Computed values

Crystal	Space group	lab value	Method	Result
Tm₃NiSi₃	C2/m, No. 12	-	r²SCAN	density 8.24 g/cm³; energy above competing phases 6 meV/atom; states at Fermi level 0.51 per eV per atom
Sr4Ti5Si4O22	C2/m	-	r²SCAN	density 4.11 g/cm³; energy above competing phases -8 meV/atom; cohesive energy 6.51 eV/atom
Fe₈Ni	I4/mmm, No. 139	-	r²SCAN	density 8.02 g/cm³; energy above competing phases -3 meV/atom; cohesive energy 4.71 eV/atom; states at Fermi level 0.41 per eV per atom
V₂In	I4/mmm, No. 139	-	r2SCAN+rVV10	density 7.47 g/cm³; energy above competing phases 18 meV/atom; cohesive energy 4.21 eV/atom; states at Fermi level 0.98 per eV per atom
Ga4V2O9	C2/m	-	r2SCAN+U	density 5.40 g/cm³; energy above competing phases 5 meV/atom
LiMg₃Pb₂	Ibam, No. 72	-	r²SCAN	density 5.78 g/cm³; energy above competing phases 50 meV/atom; cohesive energy 2.24 eV/atom; states at Fermi level 0.30 per eV per atom
Pb2O3	P21/c	density = 10.05 g/cm³ (monoclinic)	GGA-PBEsol	density 9.95 g/cm³; energy above competing phases -4 meV/atom
Ca₃MgTe₄	R3̄m, No. 166	-	r²SCAN	density 4.40 g/cm³; energy above competing phases 31 meV/atom; cohesive energy 3.81 eV/atom
CaNiIn4	Cmcm	-	r²SCAN	density 6.90 g/cm³; energy above competing phases 14 meV/atom; cohesive energy 3.10 eV/atom; states at Fermi level 0.33 per eV per atom
ZrTiCo	Imma, No. 74	-	r²SCAN	density 6.80 g/cm³; energy above competing phases 62 meV/atom; cohesive energy 5.24 eV/atom; states at Fermi level 0.71 per eV per atom
KNd2CuS4	Cmcm	-	HSE	density 4.34 g/cm³; energy above competing phases -13 meV/atom
Li₃Cd₂In₃	Immm, No. 71	-	r²SCAN	density 5.98 g/cm³; energy above competing phases 43 meV/atom; cohesive energy 2.01 eV/atom; states at Fermi level 0.32 per eV per atom
CaMoN₂	P6₃/mmc, No. 194	-	r²SCAN	density 6.07 g/cm³; cohesive energy 5.41 eV/atom
SrFeTeO₆	C2, No. 5	-	r²SCAN	density 4.96 g/cm³; energy above competing phases -15 meV/atom; cohesive energy 4.66 eV/atom
Fe₅Ir₃	P4/mmm, No. 123	-	r²SCAN	density 13.45 g/cm³; energy above competing phases 13 meV/atom; cohesive energy 5.76 eV/atom; states at Fermi level 0.28 per eV per atom
Cu₅As	Cmmm, No. 65	-	r2SCAN+rVV10	density 8.96 g/cm³; energy above competing phases 24 meV/atom; cohesive energy 3.93 eV/atom; states at Fermi level 0.30 per eV per atom
Ba₂Lu₂O₅	Ima2, No. 46	-	r²SCAN	density 7.31 g/cm³; energy above competing phases 36 meV/atom; cohesive energy 6.36 eV/atom
HgBeS2	I-42d	-	r²SCAN	density 5.92 g/cm³; energy above competing phases 45 meV/atom; cohesive energy 3.23 eV/atom
Y₄SbSe₃	I4/mmm, No. 139	-	r²SCAN	density 5.82 g/cm³; energy above competing phases 15 meV/atom; cohesive energy 5.18 eV/atom; states at Fermi level 0.46 per eV per atom
BiPt2Te3	P-3m1	-	r2SCAN+rVV10	density 10.71 g/cm³; energy above competing phases 4 meV/atom; cohesive energy 4.11 eV/atom; states at Fermi level 0.402 per eV per atom
GaPSe₂S₂	C2, No. 5	-	r2SCAN+rVV10	density 3.73 g/cm³; energy above competing phases 2 meV/atom; cohesive energy 3.45 eV/atom
eta-Ti₄Zn₂N	-	-	r²SCAN	density 5.79 g/cm³; energy above competing phases 83 meV/atom; cohesive energy 4.49 eV/atom; states at Fermi level 0.69 per eV per atom
V2(SO4)3	P21/c	-	r2SCAN+U	density 3.09 g/cm³; energy above competing phases -71 meV/atom
Bi5Cu4S10	C2/m	density = 6.39 g/cm³ (single crystal, X-ray density, X-ray diffraction)	r²SCAN	density 6.43 g/cm³; energy above competing phases 7 meV/atom; cohesive energy 3.34 eV/atom; states at Fermi level 0.38 per eV per atom